DFT results

| Crystal | Space group | Case | Functional | Remark | E_form [eV] |
|---|---|---|---|---|---|
| Ga2AlAs3 | P3m1 | neutral Ga vacancy (site 1 of 2), 24-atom cell, from the pure elements | r²SCAN | doubtful: it includes the strain energy of another functional's geometry | 3.83 |
| Ge2Si3 | R-3m | neutral vacant Ge site (VGe) (site 2 of 2), silicon-rich, 30 atoms/cell | GGA-PBEsol | - | 3.00 |
| hafnium zirconium titanium silicide (HfZr2TiSi4) | Pm | neutral vacant Ti site (VTi), 32-atom simulation cell, with respect to the elemental phases | GGA-PBEsol | - | 3.55 |
| gold phosphide (Au2P3) | C2/m | neutral N interstitial (N_{i}), gold-rich, 30 atoms/cell | LAK | doubtful: it includes the strain energy of another functional's geometry | 2.32 |
| BaHg | Pm-3m | neutral Ba vacancy, 32-atom cell, Ba-rich | SevenNet-0 (machine-learned potential) | - | 1.19 |
| tin platinum telluride (SnPtTe4) | P2/m | neutral Te antisite on the Pt site (TePt), 24-atom simulation cell, with respect to the elemental phases | GGA-PBE | doubtful: it includes the strain energy of another functional's geometry | 1.92 |
| Ge2N8Si3Zr | Pm | neutral vacant N site (VN) (site 1 of 8), 42-atom simulation cell, with respect to the elemental phases | LDA | doubtful: it includes the strain energy of another functional's geometry | 4.02 |
| As2Ga4PSb | Pmm2 | neutral vacant As site (VAs) (site 2 of 2), 32-atom simulation cell, with respect to the elemental phases | MACE-MPA-0+D3(BJ) (machine-learned potential) | - | 2.39 |
| rock-salt HfN | Fm-3m | neutral N interstitial, 32-atom cell, N-rich | GGA-PBE | doubtful | 2.89 |
| hafnium vanadium oxide (HfVO4) | Pmn21 | neutral vacant O site (Va_{O}) (next to 1 V), 24-atom simulation cell, with respect to the elemental phases | GGA-PBE | doubtful: a label or description may not fit the structure that was computed | 3.74 |
| ZnSnAs2 (zinc tin arsenide) | R3m | neutral As antisite on the Zn site (AsZn), 28-atom simulation cell, with respect to the elemental phases | PET-MAD-S 1.6 (machine-learned potential) | - | 1.92 |
| LiNaNbO6Ta | R3 | neutral vacant Li site (VLi), 40-atom simulation cell, with respect to the elemental phases | MACE-MPA-0 (machine-learned potential) | - | 3.66 |
| cobalt nickel silicide (CoNiSi4) | P4/mmm | neutral Si antisite on the Ni site (SiNi), 24-atom simulation cell, with respect to the elemental phases | LDA | doubtful: it includes the strain energy of another functional's geometry | 2.64 |
| L12 LaPd3 | - | neutral vacant La site (VLa), palladium-rich, 32 atoms/cell | WC | doubtful: it includes the strain energy of another functional's geometry | 2.84 |
| cobalt nickel silicide (CoNi3Si4) | Pm | neutral vacant Ni site (VNi) (site 2 of 3), 32-atom simulation cell, with respect to the elemental phases | r²SCAN | doubtful: it includes the strain energy of another functional's geometry | 2.08 |
| strontium hafnium ruthenium silicide (SrHfRu2Si2) | P4mm | neutral vacant Hf site (VHf), 24-atom simulation cell, with respect to the elemental phases | GGA-PBE | - | 1.40 |
| InGaTe2 | R-3m | neutral Te-on-In antisite, 28-atom cell, from the pure elements | PET-MAD-S 1.6 (machine-learned potential) | - | 1.03 |
| C3GeSi4 | P-43m | neutral vacant C site (VC), 32-atom simulation cell, with respect to the elemental phases | GGA-PBE | doubtful | -0.84 |
| cadmium mercury zinc sulfide (CdHgZn3S5) | Cm | neutral vacant Zn site (VZn) (site 1 of 3), 30-atom simulation cell, with respect to the elemental phases | PET-OMat-S+D3(BJ) (machine-learned potential) | - | 3.84 |
| S2Se2SnZr | Pm | neutral Sn antisite on the Se site (SnSe) (next to 2 Sn and 1 Zr), 24-atom simulation cell, with respect to the elemental phases | SevenNet-l3i5 (machine-learned potential) | doubtful: it includes the strain energy of another functional's geometry | 0.73 |
| indium aluminum antimonide (InAl3Sb4) | Amm2 | neutral vacant In site (VIn), 32-atom simulation cell, with respect to the elemental phases | GGA-PBEsol | - | 2.26 |
| magnesium indium aluminum oxide (MgInAlO4) | R3m | neutral vacant In site (VIn), 28-atom simulation cell, with respect to the elemental phases | GGA-PBE | - | 8.35 |
| tantalum niobium nitride (TaNb4N5) | P-6m2 | neutral vacant Nb site (VNb) (site 1 of 2), 40-atom simulation cell, with respect to the elemental phases | PET-OMAD-S (machine-learned potential) | - | 3.00 |
| As2GaIn3P2 | P3m1 | neutral vacant In site (VIn) (next to 4 P), 32-atom simulation cell, with respect to the elemental phases | r²SCAN | doubtful: it includes the strain energy of another functional's geometry | 4.40 |
| cobalt nickel silicide (CoNi3Si8) | Pm-3m | neutral vacant Si site (VSi), 24-atom simulation cell, with respect to the elemental phases | LDA | doubtful: it includes the strain energy of another functional's geometry | 1.95 |
| calcium copper fluoride (CaCuF4) | I4/mcm | neutral H interstitial (H_{i}), 24-atom simulation cell, with respect to the elemental phases | SevenNet-l3i5 (machine-learned potential) | - | 0.15 |
| InSbSeTe2 | - | neutral Te antisite on the Se site (TeSe) in a sheet, 35-atom simulation cell, with respect to the elemental phases | GGA-PBEsol | - | 0.41 |
| Si2CGe | Cm | neutral Si vacancy (site 1 of 6), 36-atom cell, from the pure elements | PET-OMAD-S (machine-learned potential) | - | 0.61 |
| bcc tantalum metal | - | neutral C interstitial (C_{i}), 32-atom simulation cell, with respect to the elemental phases | GGA-PBE | doubtful: it includes the strain energy of another functional's geometry | -0.57 |
| Br2CsGeI | Pm | neutral vacant I site (VI), 30-atom simulation cell, with respect to the elemental phases | GGA-PBEsol | - | 2.36 |
| TaC (tantalum monocarbide) | I4/mmm | neutral O interstitial (O_{i}), -2% biaxial (001) strain, 32-atom supercell, elemental reference states | GGA-PBE | - | 2.87 |
| C2SiTi | R3m | neutral Si antisite on the Ti site (SiTi), 28-atom simulation cell, with respect to the elemental phases | MACE-MPA-0 (machine-learned potential) | - | -0.08 |